Computed values

compound & system & functional & remark & quadrupole coupling C_Q of ¹⁷O [MHz] & field-gradient asymmetry η \\
\hline
InGaZnO4 (amorphous, low density, 4.75 g/cm³) & O atom (bonded to 2 In and 1 Ga at 1.83 to 2.21 Å), defect-free, quenched sample 8 & DFT-r2SCAN & such values missed their lab check; a learned potential made the glass & 5.23 & 0.27 \\